Relaxed structures from a DFT study of Fe on B's site at the As core of the 90° Shockley partial in BAs (F-43m)

They can include metastable forms and reference structures, such as a clean host or a free molecule. Learned potentials proposed many of the starting structures, and made any amorphous part.

The defect in the dipole's cell (As288B287Fe, charge -1, net moment 2 μB), relaxed in r2SCAN:
576
Lattice="16.5858 -16.6472 0.0114 18.557 16.6472 -0.0169 0 0 13.5337" pbc="T T T"
As 17.325 -14.206 0.034
B 19.237 -13.494 0.031
As 13.269 -11.456 0.017
As 19.15 -11.422 0.021
B 15.227 -10.746 0.021
B 21.068 -10.701 0.014
As 9.277 -8.679 0.014
As 15.2 -8.661 0.016
As 21.044 -8.645 0.011
B 17.161 -7.967 0.016
As 17.188 -5.889 0.016
As 23.002 -5.909 0.005
B 24.947 -5.259 0.016
B 7.258 -5.168 0.011
B 13.266 -5.178 0.012
B 19.154 -5.197 0.012
As 30.663 -3.254 0.005
As 25 -3.207 0.031
As 7.191 -3.075 0.007
As 13.348 -3.089 0.014
As 19.248 -3.123 0.013
B 3.218 -2.427 0.032
B 15.364 -2.419 0.016
B 21.221 -2.434 0.005
As 21.429 -0.36 -0.004
As 32.341 -0.39 0.001
As 15.584 -0.344 0.03
B 17.572 0.346 0.017
As 29.953 2.34 0.007
As 17.796 2.42 0.015
As 23.718 2.385 -0.005
As 6.487 2.489 0.011
As 12.063 2.547 0.025
B 19.783 3.116 0.014
B 25.768 3.074 0.008
B 31.906 3.106 0.011
B 14 3.17 0.011
As 14.078 5.22 0.005
As 19.888 5.192 0.01
As 25.819 5.168 0.012
B 27.824 5.842 0.001
B 16.022 5.894 0.008
B 21.868 5.881 0.011
As 16.057 7.953 0.006
As 21.903 7.966 0.007
B 12.196 8.624 -0.004
B 17.997 8.655 0.005
B 23.871 8.664 0.006
As 12.192 10.662 -0.002
As 17.981 10.725 0.006
As 23.858 10.759 0.003
B 14.118 11.35 -0.003
B 19.917 11.431 0.006
As 19.842 13.507 0.011
B 15.953 14.166 0.002
B 26.942 -2.62 0.089
As 2.995 -0.336 0.081
B 1.004 0.353 0.056
B 6.739 0.393 0.084
B 11.604 0.564 0.299
As 27.246 -0.624 0.426
B 9.95 0.56 0.995
As 9.323 2.538 1.53
As 10.307 -3.006 1.594
As 29.484 -0.58 1.615
B 7.361 5.965 1.645
As 14.39 -14.225 1.715
B 16.32 -13.507 1.719
As 16.228 -11.433 1.712
As 22.037 -11.397 1.696
B 12.245 -10.791 1.707
B 18.166 -10.733 1.711
As 12.233 -8.676 1.7
As 18.137 -8.66 1.707
As 23.933 -8.65 1.678
B 8.287 -7.96 1.707
B 14.209 -7.973 1.709
B 20.08 -7.961 1.704
B 25.877 -8.01 1.692
As 25.882 -5.981 1.699
As 14.233 -5.877 1.709
As 20.103 -5.894 1.703
As 8.291 -5.836 1.698
B 27.825 -5.365 1.725
B 16.218 -5.196 1.709
B 22.053 -5.213 1.698
B 10.282 -5.125 1.652
As 4.244 -3.099 1.724
As 16.307 -3.115 1.713
As 22.129 -3.144 1.701
B 29.725 -2.61 1.704
B 24.08 -2.483 1.712
B 6.201 -2.364 1.734
B 12.39 -2.357 1.687
B 18.299 -2.427 1.707
As 18.492 -0.352 1.714
As 24.227 -0.395 1.701
B 20.493 0.34 1.701
B 33.222 0.336 1.705
B 14.697 0.358 1.731
As 26.715 2.317 1.711
As 14.901 2.434 1.704
As 20.739 2.412 1.705
As 3.634 2.455 1.716
B 28.848 2.962 1.694
B 16.862 3.119 1.706
B 22.766 3.086 1.707
B 5.513 3.194 1.694
B 11.176 3.298 1.686
As 28.817 5.108 1.69
As 16.966 5.191 1.7
As 22.849 5.177 1.703
As 11.204 5.303 1.69
B 13.143 5.924 1.693
B 18.926 5.889 1.7
B 24.843 5.864 1.71
As 13.163 7.96 1.692
As 18.967 7.965 1.698
As 24.869 7.972 1.701
B 15.095 8.642 1.698
B 20.923 8.665 1.698
As 15.08 10.695 1.699
As 20.911 10.748 1.699
B 16.998 11.412 1.697
B 22.864 11.461 1.698
As 16.924 13.481 1.697
B 18.833 14.197 1.7
As 18.611 16.289 1.71
As 27.837 -3.353 1.754
As 12.731 -0.285 1.771
B 26.183 0.284 1.835
B 3.961 0.376 1.783
As 6.03 -0.265 1.877
As 9.848 -0.237 3.032
B 9.405 -2.3 3.295
B 8.346 3.273 3.252
As 8.328 5.295 3.315
As 17.317 -14.207 3.415
B 19.231 -13.494 3.414
As 13.271 -11.457 3.399
As 19.144 -11.427 3.403
B 15.227 -10.749 3.402
B 21.066 -10.722 3.395
As 9.277 -8.683 3.395
As 15.2 -8.664 3.399
As 21.037 -8.664 3.393
B 11.247 -7.956 3.387
B 17.159 -7.971 3.398
B 22.969 -7.98 3.377
As 17.185 -5.893 3.398
As 22.978 -5.937 3.386
As 11.259 -5.836 3.371
B 24.919 -5.309 3.383
B 13.255 -5.163 3.402
B 19.148 -5.202 3.396
B 7.309 -5.108 3.4
As 24.948 -3.281 3.391
As 30.65 -3.224 3.415
As 13.316 -3.066 3.411
As 19.237 -3.128 3.397
As 7.299 -2.971 3.396
B 26.863 -2.617 3.412
B 3.197 -2.43 3.408
B 15.347 -2.412 3.41
B 21.201 -2.442 3.396
As 21.388 -0.366 3.411
As 32.282 -0.388 3.376
As 2.958 -0.34 3.429
As 15.555 -0.338 3.447
B 17.558 0.347 3.42
B 23.363 0.297 3.418
B 30.271 0.285 3.37
B 0.972 0.353 3.415
B 11.791 0.39 3.447
As 17.794 2.42 3.399
As 23.715 2.364 3.419
As 29.956 2.364 3.375
As 12.027 2.477 3.374
As 6.464 2.555 3.399
B 25.803 3.019 3.425
B 13.977 3.132 3.393
B 19.781 3.116 3.394
B 31.911 3.107 3.382
As 25.832 5.137 3.408
As 14.066 5.197 3.385
As 19.89 5.195 3.391
B 27.831 5.837 3.388
B 16.014 5.88 3.391
B 21.871 5.886 3.39
B 10.25 5.958 3.375
As 16.052 7.945 3.388
As 10.254 7.982 3.381
As 21.911 7.977 3.388
B 12.202 8.614 3.391
B 17.991 8.651 3.389
B 23.885 8.687 3.388
As 12.199 10.642 3.398
As 17.975 10.724 3.388
As 23.885 10.794 3.385
B 14.111 11.366 3.398
B 19.909 11.429 3.389
As 19.829 13.505 3.39
B 15.944 14.172 3.39
As 26.59 -0.6 3.57
B 6.922 0.56 3.698
B 8.567 0.554 4.405
As 9.187 2.519 4.931
As 10.296 -3.006 5.044
B 7.367 5.95 5.031
As 14.372 -14.226 5.104
B 16.31 -13.515 5.105
As 16.221 -11.439 5.098
As 22.032 -11.391 5.094
B 12.27 -10.757 5.09
B 18.161 -10.74 5.096
As 12.248 -8.659 5.081
As 18.13 -8.667 5.091
As 23.934 -8.657 5.064
B 8.286 -7.967 5.088
B 14.217 -7.964 5.089
B 20.072 -7.973 5.086
B 25.874 -7.998 5.079
As 25.872 -5.969 5.083
As 14.24 -5.876 5.088
As 20.091 -5.91 5.087
As 8.291 -5.844 5.086
B 27.812 -5.327 5.086
B 16.222 -5.197 5.09
B 22.034 -5.238 5.081
B 10.276 -5.127 5.069
As 27.795 -3.295 5.087
As 22.097 -3.182 5.086
As 4.223 -3.116 5.089
As 16.312 -3.119 5.093
B 24.039 -2.576 5.086
B 29.655 -2.518 5.088
B 6.159 -2.367 5.086
B 12.343 -2.352 5.125
B 18.299 -2.428 5.091
As 24.289 -0.549 5.089
As 18.493 -0.352 5.099
As 29.441 -0.427 5.09
B 20.464 0.344 5.092
B 27.521 0.3 5.085
B 33.181 0.335 5.098
B 3.84 0.372 5.13
As 26.967 2.343 5.082
As 14.885 2.433 5.095
As 20.724 2.416 5.087
As 3.628 2.46 5.095
B 16.857 3.113 5.09
B 22.739 3.099 5.085
B 28.936 3.076 5.082
B 5.515 3.212 5.095
B 11.126 3.17 5.062
As 11.176 5.229 5.062
As 16.964 5.188 5.083
As 22.841 5.183 5.082
As 28.868 5.166 5.077
B 13.125 5.881 5.076
B 18.925 5.884 5.083
B 24.837 5.867 5.079
As 13.156 7.926 5.074
As 18.965 7.961 5.08
As 24.867 7.973 5.076
B 15.09 8.625 5.079
B 20.921 8.66 5.079
As 15.081 10.682 5.078
As 20.906 10.742 5.078
B 16.997 11.412 5.08
B 22.855 11.452 5.075
As 16.927 13.488 5.081
B 18.838 14.198 5.085
As 18.607 16.289 5.096
As 5.794 -0.285 5.178
As 12.501 -0.263 5.247
B 14.582 0.364 5.154
As 8.673 -0.266 6.41
As 26.582 -0.598 6.596
B 9.14 -2.33 6.669
B 25.803 3.019 6.74
B 8.343 3.253 6.664
As 8.319 5.281 6.718
As 17.318 -14.208 6.8
B 19.232 -13.498 6.797
As 13.271 -11.454 6.789
As 19.145 -11.427 6.788
B 15.226 -10.747 6.791
B 21.063 -10.709 6.782
As 9.278 -8.682 6.781
As 15.199 -8.661 6.785
As 21.035 -8.657 6.778
B 11.252 -7.967 6.77
B 17.159 -7.97 6.785
B 22.969 -7.977 6.761
As 11.273 -5.857 6.754
As 17.183 -5.891 6.785
As 22.979 -5.935 6.77
B 24.919 -5.306 6.782
B 7.258 -5.167 6.777
B 13.266 -5.178 6.78
B 19.147 -5.202 6.782
As 24.948 -3.279 6.78
As 30.648 -3.226 6.763
As 7.192 -3.075 6.772
As 13.349 -3.09 6.782
As 19.233 -3.128 6.786
B 26.863 -2.613 6.76
B 3.215 -2.426 6.797
B 15.365 -2.419 6.785
B 21.199 -2.442 6.779
As 21.384 -0.366 6.772
As 32.279 -0.388 6.812
As 2.986 -0.337 6.841
As 15.584 -0.344 6.801
B 17.572 0.345 6.791
B 23.359 0.295 6.76
B 30.27 0.287 6.81
B 0.985 0.352 6.816
B 6.74 0.393 6.849
As 17.794 2.418 6.783
As 23.715 2.364 6.75
As 29.956 2.365 6.793
As 6.486 2.488 6.777
As 12.063 2.547 6.793
B 19.78 3.114 6.781
B 31.911 3.109 6.786
B 14 3.168 6.779
As 25.832 5.138 6.75
As 14.079 5.217 6.774
As 19.887 5.191 6.776
B 27.83 5.838 6.766
B 10.248 5.939 6.751
B 16.022 5.893 6.774
B 21.866 5.88 6.774
As 10.253 7.971 6.754
As 16.057 7.952 6.771
As 21.903 7.967 6.771
B 12.2 8.609 6.758
B 17.996 8.656 6.771
B 23.87 8.669 6.767
As 12.197 10.64 6.751
As 17.98 10.727 6.771
As 23.857 10.761 6.766
B 14.109 11.364 6.757
B 19.916 11.433 6.772
As 19.84 13.509 6.776
B 15.942 14.172 6.77
B 11.605 0.564 7.067
B 9.95 0.56 7.762
B 26.182 0.284 8.335
As 9.323 2.538 8.297
As 23.933 -8.65 8.446
B 27.825 -5.362 8.447
B 10.282 -5.125 8.419
As 27.836 -3.349 8.421
As 10.307 -3.006 8.361
B 24.843 5.865 8.449
B 7.361 5.965 8.413
As 14.391 -14.224 8.491
B 16.321 -13.507 8.49
As 16.228 -11.433 8.482
As 22.037 -11.396 8.464
B 12.245 -10.79 8.478
B 18.166 -10.733 8.479
As 12.233 -8.676 8.469
As 18.137 -8.66 8.475
B 8.287 -7.96 8.471
B 14.209 -7.973 8.478
B 20.08 -7.96 8.472
B 25.877 -8.009 8.462
As 25.882 -5.98 8.464
As 14.233 -5.877 8.478
As 20.103 -5.894 8.473
As 8.291 -5.835 8.463
B 16.218 -5.196 8.479
B 22.053 -5.213 8.465
As 4.244 -3.099 8.488
As 16.307 -3.115 8.486
As 22.129 -3.144 8.47
B 29.725 -2.609 8.474
B 24.079 -2.483 8.461
B 6.201 -2.364 8.499
B 12.39 -2.357 8.455
B 18.299 -2.427 8.484
As 18.493 -0.352 8.494
As 24.225 -0.394 8.474
As 12.732 -0.285 8.539
B 20.493 0.34 8.489
B 33.222 0.336 8.483
B 3.962 0.376 8.544
B 14.697 0.358 8.501
As 26.714 2.318 8.453
As 14.901 2.434 8.473
As 20.738 2.412 8.47
As 3.634 2.455 8.481
B 28.848 2.963 8.471
B 16.862 3.119 8.474
B 22.766 3.086 8.464
B 5.513 3.194 8.46
B 11.176 3.298 8.454
As 28.817 5.109 8.465
As 16.966 5.191 8.466
As 22.849 5.177 8.46
As 11.204 5.303 8.459
B 13.143 5.924 8.462
B 18.926 5.889 8.466
As 13.163 7.96 8.46
As 18.967 7.965 8.463
As 24.869 7.973 8.451
B 15.095 8.642 8.459
B 20.923 8.665 8.463
As 15.08 10.696 8.456
As 20.911 10.748 8.464
B 16.998 11.412 8.461
B 22.864 11.461 8.462
As 16.924 13.481 8.461
B 18.833 14.197 8.464
As 18.611 16.289 8.475
As 29.486 -0.579 8.564
As 6.03 -0.265 8.639
As 27.246 -0.619 9.744
As 9.847 -0.237 9.799
B 8.347 3.274 10.019
B 22.982 -7.962 10.145
As 11.259 -5.834 10.139
B 24.948 -5.26 10.149
As 24.999 -3.206 10.141
B 26.941 -2.616 10.086
B 9.404 -2.3 10.062
As 12.027 2.478 10.142
As 25.819 5.169 10.146
As 8.329 5.298 10.083
B 10.251 5.963 10.143
As 10.254 7.988 10.15
B 23.886 8.682 10.149
As 23.886 10.792 10.149
As 17.324 -14.205 10.181
B 19.237 -13.49 10.181
As 13.27 -11.458 10.17
As 19.15 -11.421 10.17
B 15.227 -10.748 10.171
B 21.072 -10.713 10.163
As 9.276 -8.679 10.162
As 15.201 -8.663 10.167
As 21.047 -8.652 10.16
B 11.246 -7.954 10.155
B 17.162 -7.969 10.167
As 17.19 -5.89 10.167
As 23.002 -5.909 10.152
B 13.254 -5.163 10.169
B 19.155 -5.196 10.166
B 7.309 -5.108 10.165
As 30.664 -3.252 10.173
As 13.315 -3.066 10.179
As 19.251 -3.122 10.171
As 7.298 -2.971 10.162
B 3.199 -2.431 10.173
B 15.346 -2.411 10.18
B 21.224 -2.433 10.17
As 21.433 -0.359 10.187
As 32.344 -0.389 10.188
As 2.968 -0.339 10.19
As 15.555 -0.337 10.218
B 17.559 0.348 10.194
B 23.439 0.307 10.215
B 30.375 0.26 10.192
B 0.991 0.354 10.174
B 11.79 0.391 10.215
As 29.953 2.34 10.161
As 17.796 2.421 10.167
As 23.719 2.386 10.175
As 6.465 2.557 10.166
B 13.976 3.134 10.161
B 19.785 3.117 10.161
B 25.768 3.077 10.157
B 31.907 3.105 10.157
As 14.066 5.2 10.153
As 19.891 5.196 10.156
B 27.824 5.842 10.153
B 16.014 5.882 10.156
B 21.873 5.887 10.153
As 16.052 7.946 10.152
As 21.912 7.977 10.152
B 12.198 8.631 10.152
B 17.992 8.649 10.155
As 12.194 10.666 10.151
As 17.976 10.721 10.153
B 14.119 11.352 10.158
B 19.911 11.427 10.154
As 19.831 13.503 10.155
B 15.955 14.167 10.158
B 6.921 0.561 10.464
B 8.566 0.554 11.172
As 9.187 2.52 11.698
As 12.244 -8.661 11.848
As 23.94 -8.646 11.831
B 25.877 -7.981 11.846
As 25.883 -5.943 11.85
B 22.065 -5.207 11.848
B 10.275 -5.127 11.836
As 10.294 -3.005 11.811
As 26.832 2.465 11.847
B 28.895 3.047 11.849
B 11.126 3.171 11.829
As 11.176 5.231 11.829
As 22.84 5.189 11.848
As 28.853 5.156 11.844
B 13.122 5.89 11.843
B 18.927 5.885 11.85
B 24.835 5.871 11.846
B 7.37 5.958 11.798
As 13.151 7.94 11.841
As 18.966 7.961 11.847
As 24.866 7.975 11.843
B 15.092 8.622 11.845
B 20.922 8.659 11.846
As 15.084 10.674 11.845
As 20.906 10.741 11.844
B 17.001 11.405 11.847
B 22.857 11.448 11.842
As 16.934 13.477 11.848
As 14.387 -14.228 11.871
B 16.319 -13.509 11.872
As 16.228 -11.433 11.865
As 22.036 -11.385 11.861
B 12.262 -10.762 11.857
B 18.167 -10.732 11.863
As 18.139 -8.658 11.858
B 8.285 -7.965 11.855
B 14.216 -7.966 11.856
B 20.083 -7.959 11.853
As 14.24 -5.876 11.854
As 20.112 -5.891 11.854
As 8.29 -5.843 11.853
B 27.817 -5.299 11.853
B 16.223 -5.196 11.857
As 27.82 -3.259 11.854
As 4.224 -3.118 11.856
As 16.316 -3.118 11.86
As 22.161 -3.142 11.853
B 29.712 -2.561 11.856
B 24.124 -2.484 11.854
B 6.16 -2.367 11.853
B 12.341 -2.352 11.892
B 18.305 -2.425 11.858
As 29.473 -0.506 11.857
As 18.507 -0.351 11.866
As 24.481 -0.445 11.856
As 5.796 -0.284 11.945
Fe 27.035 0.147 11.854
B 20.487 0.346 11.859
B 33.265 0.336 11.865
B 3.843 0.373 11.897
B 14.579 0.365 11.921
As 14.886 2.434 11.862
As 20.731 2.419 11.854
As 3.632 2.463 11.862
B 16.858 3.116 11.856
B 22.743 3.106 11.852
B 5.518 3.215 11.862
As 16.964 5.19 11.85
B 18.845 14.196 11.851
As 18.652 16.292 11.863
As 12.5 -0.263 12.014
As 8.672 -0.266 13.178
B 9.139 -2.33 13.436
B 8.343 3.254 13.43
B 11.251 -7.966 13.537
B 22.981 -7.959 13.527
As 11.272 -5.856 13.52
B 23.436 0.306 13.497
B 30.373 0.26 13.523
As 8.32 5.284 13.484
B 10.248 5.943 13.516
As 10.253 7.977 13.519
